compound	case	method	remark	per-cell infrared absorption intensity for light polarized normal to the surface [km/mol]
low-cristobalite SiO$_2$(101) (single-silanol coverage: 4.9 nm⁻²)	band of the O-H stretch of weakly hydrogen-bonded OH bonded to Si (the lower in wavenumber of 2 such; one mode per cell) at the reacting site before the step O-SiMe3* + AlMe2(OiPr) → O-AlMe(OiPr)* + SiMe4 (earlier: SiMe3(NMe2) binds at O-H and loses NMe2 as HNMe2), 1.6 nm² cell	DFT (PBEsol)	not checked against measurements	16